DFT results

According to PBEsol on r2SCAN geometries, an extra Ga atom in amorphous SiO2 of ordinary density, built by bond switching (charge +1, mean over cells) (remark: not checked against measurements; the glass is a bond-switching model) has a barrier for 10 Å migration out of its deepest site of 0.55 eV.

According to rev-vdW-DF2, an ordered monolayer of the thiol C11H25NS (R-SH → RS* + ½ H2, R = 11-aminoundecyl) on Ru(0001) (clean surface) (5.29 × 10¹⁴ molecules/cm², 1 per cell) has a total number of gauche linkages in the tails of 0 per cell, an avg. no. of bonds to substrate of 3 per molecule and an average S–Ru bond length (molecule–surface) of 2.35 Å.